Formula; Space group; System; Theory; Result
monoclinic hafnium oxide; P2_1/c; substitutional Fe impurity at the Hf site, charge +1, spin 5/2, about C1 symmetry, nucleus: Fe with 6 O at 1.80 to 2.21 Å, part of the defect and with the most spin; r2SCAN on HSE06 geometries; net spin on the atom (in its Voronoi cell) 3.490 electrons
diamond cubic silicon; Fd-3m; substitutional Ge neighboring a C interstitial, charge -1, spin 1/2, about Cs symmetry, nucleus: Si with 1 C at 1.76 Å and 2 Si at 2.28 Å, with the most spin; DFT-HSE06; "net spin on the atom (in its Voronoi cell) 0.392 electrons; net s spin on the atom (in its PAW sphere) 0.016 electrons; net p spin on the atom (in its PAW sphere) 0.129 electrons; net d spin on the atom (in its PAW sphere) 0.002 electrons"
4H-SiC; P63mc; B on Si's site next to a vacancy of C, 4H polytype, charge 0, spin 1/2, on the hexagonal site of C and the quasi-cubic site of Si, about Cs symmetry, nucleus: Si with 4 C at 1.88 Å, 3.04 Å from the atom with the most spin; r2SCAN on HSE06 geometries; net spin on the atom (in its Voronoi cell) 0.018 electrons
alpha-quartz silica; -; substitutional Pt impurity at the Si site, charge 0, spin 1, about C2 symmetry, nucleus: Si with 4 O at 1.60 to 1.62 Å, 3.3 Å from the atom with the most spin, mean of 2 alike; DFT-HSE06; "net spin on the atom (in its Voronoi cell) 0.004 electrons; net s spin on the atom (in its PAW sphere) -0.001 electrons; net d spin on the atom (in its PAW sphere) 0.003 electrons"